DFT results

AgCuZrTe3 (C2/m), (100) slab / r2SCAN+rVV10 / surface formation energy: 0.37 J/m^2
Sr2Si5N8 (Pmn21), (101) slab / r2SCAN+rVV10 (remark: may be polar) / surface formation energy: 2.19 J/m^2
Ba10Ge7O3 (P-6m2), (11-21) slab / r2SCAN / surface formation energy: 0.59 J/m^2
LuNi5 (P6/mmm), (11-21) slab / r2SCAN / surface formation energy: 2.13 J/m^2
SnSb3 (R-3m), (10-11) slab / r2SCAN+rVV10 / surface formation energy: 0.47 J/m^2
Ag5Te4 (I4/m), (001) slab / r2SCAN+rVV10 / surface formation energy: 0.45 J/m^2
Sr3Ga2O6 (R-3), (11-20) slab / r2SCAN / surface formation energy: 1.03 J/m^2
Zr6Tc5Au (P-3m1), (01-14) slab / r2SCAN / surface formation energy: 2.26 J/m^2
Zn2TeS (Cm), (010) slab / r2SCAN / surface formation energy: 0.33 J/m^2
Ta5N6 (P63/mcm), (11-22) slab / PBEsol / surface formation energy: 2.34 J/m^2
BiMoO4 (P-1), (010) slab / r2SCAN / surface formation energy: 0.48 J/m^2
NaCrP2S6 (P21/c), (10-2) slab / r2SCAN / surface formation energy: 0.08 J/m^2
ZrNbSi (Pnma), (110) surface / r2SCAN / surface formation energy: 2.35 J/m^2
HfGeTe4 (Cmc21), (010) slab / r2SCAN+rVV10 / surface formation energy: 0.19 J/m^2
RaVS3 (Cmc21), (110) slab / r2SCAN / surface formation energy: 0.35 J/m^2
Zr3ZnN (Cmcm), (011) slab / r2SCAN+rVV10 / surface formation energy: 2.09 J/m^2